DFT results

crystal & symmetry & method & remark & result \\
\hline
monoclinic Ca4MgNi3Si8O24 & C2 & r2SCAN+U and HSE06 & signs depend on the cell's orientation & piezoelectric tensor component e14 -0.05 C m⁻²; piezoelectric tensor component e16 -0.01 C m⁻²; piezoelectric tensor component e21 0.01 C m⁻²; piezoelectric tensor component e22 -0.04 C m⁻²; piezoelectric tensor component e23 0.00 C m⁻²; piezoelectric tensor component e25 -0.01 C m⁻² \\
Cu2ZnSnS4 & Pmn21 & DFT-r2SCAN & signs depend on the cell's orientation & piezoelectric tensor component e15 -0.10 C m⁻²; piezoelectric tensor component e24 -0.06 C m⁻²; piezoelectric tensor component e31 -0.15 C m⁻²; piezoelectric tensor component e32 -0.20 C m⁻²; piezoelectric tensor component e33 0.27 C m⁻² \\
hexagonal barium metagermanate & P-62m & DFT-r2SCAN & signs depend on the cell's orientation & piezoelectric tensor component e11 0.08 C m⁻² \\
rhombohedral terbium aluminium borate & R32 & DFT-r2SCAN & signs depend on the cell's orientation & piezoelectric tensor component e11 0.96 C m⁻²; piezoelectric tensor component e14 -0.35 C m⁻² \\
tetragonal MnInAlSe4 (manganese indium aluminum selenide) & I-4 & r2SCAN+rVV10 and HSE06 & signs depend on the cell's orientation & piezoelectric tensor component e14 0.17 C m⁻²; piezoelectric tensor component e15 0.03 C m⁻²; piezoelectric tensor component e31 0.03 C m⁻²; piezoelectric tensor component e36 0.19 C m⁻² \\
Aurivillius-phase strontium bismuth niobium oxide & Cmc2_1 & DFT-r2SCAN & signs depend on the cell's orientation & piezoelectric tensor component e15 1.60 C m⁻²; piezoelectric tensor component e24 4.74 C m⁻²; piezoelectric tensor component e31 1.04 C m⁻²; piezoelectric tensor component e32 2.87 C m⁻²; piezoelectric tensor component e33 4.82 C m⁻² \\
cubic Mg4P6N12Se & I-43m & DFT-r2SCAN & signs depend on the cell's orientation & piezoelectric tensor component e14 0.31 C m⁻² \\
tetragonal HoAgTe2 (holmium silver telluride) & P-42_1m & r2SCAN+rVV10 and r2SCAN & signs depend on the cell's orientation & piezoelectric tensor component e14 -0.11 C m⁻²; piezoelectric tensor component e36 -0.58 C m⁻² \\
tetragonal Na3SbS4 & P-421c & DFT-r2SCAN & signs depend on the cell's orientation & piezoelectric tensor component e14 0.40 C m⁻²; piezoelectric tensor component e36 0.21 C m⁻² \\
Sr2MgHfS5 & Cmc21 & DFT-r2SCAN & signs depend on the cell's orientation & piezoelectric tensor component e15 0.32 C m⁻²; piezoelectric tensor component e24 0.14 C m⁻²; piezoelectric tensor component e31 0.14 C m⁻²; piezoelectric tensor component e32 0.43 C m⁻²; piezoelectric tensor component e33 0.77 C m⁻² \\
monoclinic MgCdTe2 (magnesium cadmium telluride) & Cm & r2SCAN+rVV10 and r2SCAN & signs depend on the cell's orientation & piezoelectric tensor component e11 -0.12 C m⁻²; piezoelectric tensor component e12 0.06 C m⁻²; piezoelectric tensor component e13 0.07 C m⁻²; piezoelectric tensor component e15 -0.05 C m⁻²; piezoelectric tensor component e24 0.11 C m⁻²; piezoelectric tensor component e26 0.05 C m⁻² \\
monoclinic BaAg2GeSe2S2 & C2 & r2SCAN+rVV10 and r2SCAN & signs depend on the cell's orientation & piezoelectric tensor component e14 0.00 C m⁻²; piezoelectric tensor component e16 0.10 C m⁻²; piezoelectric tensor component e21 0.06 C m⁻²; piezoelectric tensor component e22 0.08 C m⁻²; piezoelectric tensor component e23 0.09 C m⁻²; piezoelectric tensor component e25 -0.15 C m⁻² \\
Sr2Zn2O2SeS & P3m1 & DFT-r2SCAN & signs depend on the cell's orientation & piezoelectric tensor component e15 -0.41 C m⁻²; piezoelectric tensor component e22 0.07 C m⁻²; piezoelectric tensor component e31 -0.41 C m⁻²; piezoelectric tensor component e33 0.29 C m⁻² \\
triclinic Sr2MoO5 (strontium molybdenum oxide) & P1 & DFT-r2SCAN & signs depend on the cell's orientation & piezoelectric tensor component e31 0.00 C m⁻²; piezoelectric tensor component e32 0.00 C m⁻²; piezoelectric tensor component e33 0.00 C m⁻²; piezoelectric tensor component e34 0.00 C m⁻²; piezoelectric tensor component e35 0.01 C m⁻²; piezoelectric tensor component e36 0.03 C m⁻² \\
triclinic V3W(PO4)6 & P1 & r2SCAN+U and HSE06 & signs depend on the cell's orientation & piezoelectric tensor component e31 -0.05 C m⁻²; piezoelectric tensor component e32 -0.03 C m⁻²; piezoelectric tensor component e33 0.01 C m⁻²; piezoelectric tensor component e34 -0.10 C m⁻²; piezoelectric tensor component e35 -0.03 C m⁻²; piezoelectric tensor component e36 0.07 C m⁻² \\
hexagonal Y3CuGeSe7 & P6_3 & DFT-r2SCAN & signs depend on the cell's orientation & piezoelectric tensor component e14 -0.08 C m⁻²; piezoelectric tensor component e15 -0.29 C m⁻²; piezoelectric tensor component e31 -0.30 C m⁻²; piezoelectric tensor component e33 1.52 C m⁻² \\
rhombohedral CaFeSn(PO4)3 & R3c & r2SCAN+U and HSE06 & signs depend on the cell's orientation & piezoelectric tensor component e15 0.07 C m⁻²; piezoelectric tensor component e22 -0.01 C m⁻²; piezoelectric tensor component e31 0.24 C m⁻²; piezoelectric tensor component e33 0.28 C m⁻² \\
triclinic GaPOS3 & P1 & DFT-r2SCAN & signs depend on the cell's orientation & piezoelectric tensor component e11 0.07 C m⁻²; piezoelectric tensor component e12 0.09 C m⁻²; piezoelectric tensor component e13 0.02 C m⁻²; piezoelectric tensor component e14 0.03 C m⁻²; piezoelectric tensor component e15 -0.02 C m⁻²; piezoelectric tensor component e16 -0.01 C m⁻² \\
triclinic SrAg2SiSeS3 & P1 & DFT-r2SCAN & signs depend on the cell's orientation & piezoelectric tensor component e31 0.02 C m⁻²; piezoelectric tensor component e32 -0.29 C m⁻²; piezoelectric tensor component e33 -0.05 C m⁻²; piezoelectric tensor component e34 -0.19 C m⁻²; piezoelectric tensor component e35 0.05 C m⁻²; piezoelectric tensor component e36 -0.03 C m⁻² \\
VRe2O9 & Cmc21 & r2SCAN+U+rVV10 and HSE06 & signs depend on the cell's orientation & piezoelectric tensor component e15 -0.13 C m⁻²; piezoelectric tensor component e24 0.05 C m⁻²; piezoelectric tensor component e31 0.11 C m⁻²; piezoelectric tensor component e32 0.21 C m⁻²; piezoelectric tensor component e33 -0.13 C m⁻² \\
tetragonal InAlP2 (indium aluminum phosphide) & P-4m2 & DFT-r2SCAN & signs depend on the cell's orientation & piezoelectric tensor component e15 -0.01 C m⁻²; piezoelectric tensor component e31 -0.03 C m⁻² \\
wurtzite gallium(III) arsenide & - & DFT-r2SCAN & signs depend on the cell's orientation & piezoelectric tensor component e15 0.07 C m⁻²; piezoelectric tensor component e31 0.09 C m⁻²; piezoelectric tensor component e33 -0.31 C m⁻² \\
monoclinic Ca2WO5 (calcium tungsten oxide) & C2 & DFT-r2SCAN & signs depend on the cell's orientation & piezoelectric tensor component e14 -0.04 C m⁻²; piezoelectric tensor component e16 0.02 C m⁻²; piezoelectric tensor component e21 0.02 C m⁻²; piezoelectric tensor component e22 0.98 C m⁻²; piezoelectric tensor component e23 -0.18 C m⁻²; piezoelectric tensor component e25 0.11 C m⁻² \\
KAsSe2 & Cc & r2SCAN+rVV10 and r2SCAN & signs depend on the cell's orientation & piezoelectric tensor component e11 0.13 C m⁻²; piezoelectric tensor component e12 -0.02 C m⁻²; piezoelectric tensor component e13 0.05 C m⁻²; piezoelectric tensor component e15 -0.05 C m⁻²; piezoelectric tensor component e24 0.04 C m⁻²; piezoelectric tensor component e26 0.04 C m⁻² \\